First-principles data

## Cu adatom at a close-packed step on Cu(100) with Ta at alternate step-edge sites
transition-state theory on RPBE with PBEsol's prefactor results
remark: the same calculation in r2SCAN+rVV10 missed its lab check on barriers; the added element's arrangement is assumed; only a scale, as the barrier is under 3 kT
step-edge diffusion hop rate per path along the lower side of the step at 250 °C: 1.9e+11 s⁻¹
step-edge diffusion hop rate per path along the lower side of the step at 400 °C: 3.5e+11 s⁻¹

## isolated Ir adatom at an Ru-alloyed B-type step edge on Ir(111) (Ru in alternate edge sites)
transition-state theory on r2SCAN+rVV10 with PBEsol's prefactor results
remark: this method missed its lab check on barriers; the slab's magnetism may be an artefact; the added element's arrangement is assumed
step-edge diffusion hop rate per path along the lower side of the step at 25 °C: 4.5e-05 s⁻¹
step-edge diffusion hop rate per path along the lower side of the step at 100 °C: 0.088 s⁻¹
step-edge diffusion hop rate per path along the lower side of the step at 250 °C: 500 s⁻¹
step-edge diffusion hop rate per path along the lower side of the step at 400 °C: 60000 s⁻¹